Calculated properties

Crystal; Space group; observed; Functional; net magnetization [μ_B/atom]
GdAlB4; Cmmm; -; r²SCAN; 0.00
K2CaBeF6; Fm-3m; -; r2SCAN+rVV10; 0.00
(C2H3NCl2)(C3N3Cl3)(Cl2); P1; -; r2SCAN+D4; 0.00
Fe3O4 (iron(II,III) oxide); Imma; Fe3O4 (Fd-3m): saturation moment per atom = 0.586 μB (approximate); HSE; 0.57